compound & symmetry & case & functional & remark & result \\
\hline
orthorhombic Nb$_{5}$Pt & Cmmm, orthorhombic & - & MACE-MPA-0 (machine-learned potential) & - & average volume per atom 17.7 Å³ per atom \\
ScSeS & P21 & (100) surface, 7.4 Å film & DFT-PBEsol & doubtful: the cells may differ in a second way, such as a distortion that only some of them made, so their differences needn't come from the stated change & computed E$_{gap}$ 0.90 eV \\
tetragonal Sc$_{3}$Ru$_{2}$Ga & P4/mmm, tetragonal & (110) facet, 9.1 Å thick & DFT-PBEsol & - & average DOS within approximately ±0.2 eV of the Fermi level 0.798 states/eV per atom \\
triclinic RhAsP & P1, triclinic & H$_{\mathrm{i}}$ (q = 0), pure-element reservoirs, 36-atom supercell & DFT-PBEsol & - & defect formation energy 1.02 eV \\
CaAg2SiSe4 & I222 & (100) surface, 7.0 Å film & DFT-HSE06 & - & EA 4.23 eV \\
monoclinic Sr$_{2}$Pd$_{6}$Sn & C2/m, monoclinic & - & DFT-PBEsol & - & K$_{0}$ 103 GPa \\
monoclinic YSc$_{3}$In$_{2}$N$_{6}$ & P2/m, monoclinic & V$_{\mathrm{Sc}}$ (q = 0) (site 1 of 2), pure-element reservoirs, 24-atom supercell & SevenNet-0 (machine-learned potential) & - & defect formation energy 7.79 eV \\
cubic Mg$_{6}$ZrO$_{8}$ & Fm$\bar{3}$m, cubic & S$_{\mathrm{O}}$ (5-fold site), 1 of 32 replaced & rMS-RPBEl & doubtful: it includes the strain energy of another functional's geometry & energy of substitution 3.46 eV \\
cubic Y$_{6}$In$_{2}$C & Fm$\bar{3}$m, cubic & (111) facet, 5.6 Å thick & DFT-r2SCAN & - & mean NN distance 2.625 angstrom; height difference between the highest and lowest nuclei in the film 2.905 angstrom; smallest interatomic separation 2.422 angstrom \\
orthorhombic SeS & P2$_{1}$2$_{1}$2$_{1}$, orthorhombic & - & DD-r²SCANH & - & computed largest spacing between adjacent energy levels near the Fermi level 2.409 eV; computed gap between the highest occupied and lowest unoccupied levels 2.409 eV \\
cubic Cs$_{2}$TlMnCl$_{6}$ & Fm$\bar{3}$m, cubic & - & DFT-PBEsol & - & average DOS within approximately ±0.4 eV of the Fermi level 0.176 states/eV per atom; spin polarization near the Fermi level 99.94 %; largest local spin magnetic moment μ$_{spin}$ 3.738 μB \\
hexagonal La$_{3}$Rh$_{2}$In$_{3}$ & P$\bar{6}$2m, hexagonal & (10$\bar{1}$0) facet, 19.8 Å thick & DFT-r2SCAN & - & average DOS within approximately ±0.2 eV of the Fermi level 0.635 states/eV per atom \\
tetragonal TaNb$_{2}$W$_{3}$ & P4/mmm, tetragonal & (110) facet, 6.8 Å thick & DFT-r2SCAN & - & specific surface energy 3.05 J/m² \\
orthorhombic Y$_{2}$IrNi & Amm2, orthorhombic & (010) facet, 11.6 Å thick & DFT-HSE06 & - & computed E$_{gap}$ 0.00 eV \\
orthorhombic CoN$_{2}$O$_{2}$I & Pnma, orthorhombic & S$_{\mathrm{N}}$ (site 1 of 2), 1 of 16 replaced & r²SCAN+D3(BJ) & - & energy of substitution -0.02 eV \\
NiAuIn$_{2}$ & - & (11-20) film, around 8 angstroms thick, outermost indium swapped out for tin & DFT-HSE06 & - & average DOS within approximately ±0.2 eV of the Fermi level 0.422 states/eV per atom \\
tetragonal Ir$_{2}$Pt & I4/mmm, tetragonal & (100) facet, 8.2 Å thick & DFT-PBEsol & - & specific surface energy 2.91 J/m² \\
rhombohedral SrHgO$_{2}$ & R$\bar{3}$m, rhombohedral & - & BLYP & - & computed direct band gap 2.988 eV \\
tetragonal RuPtAl$_{2}$ & P4/mmm, tetragonal & Al$_{\mathrm{Ru}}$ (q = 0), calculated in a cell of 32 atoms & MS-B86bl & - & average DOS within approximately ±0.4 eV of the Fermi level 0.219 states/eV per atom \\
rhombohedral KCd$_{4}$As$_{3}$ & R$\bar{3}$m, rhombohedral & - & DFT-r2SCAN & - & average DOS within approximately ±0.4 eV of the Fermi level 0.061 states/eV per atom \\
tetragonal Si$_{4}$CGe$_{3}$ & P$\bar{4}$m2, tetragonal & - & DFT-HSE06 & - & average DOS within approximately ±0.4 eV of the Fermi level 0.031 states/eV per atom \\
Ca2TiVO6 & C2/m & neutral Ca vacancy, 40-atom cell & PBEsol+DMFT & - & largest local d moment surviving at long times in the paramagnet 0.930 μB; instantaneous d-shell moment (maximum over sites) 1.590 μB \\
monoclinic PdAu$_{2}$Sn$_{2}$ & C2/c, monoclinic & Sn$_{\mathrm{Pd}}$ (q = 0), pure-element reservoirs, 30-atom supercell & PET-OMAD-S (machine-learned potential) & - & defect formation energy 1.06 eV \\
rhombohedral CsLiTlBi & R3m, rhombohedral & - & optB88-vdW & doubtful: it includes the strain energy of another functional's geometry & E$_{f}$ -0.38 eV/atom \\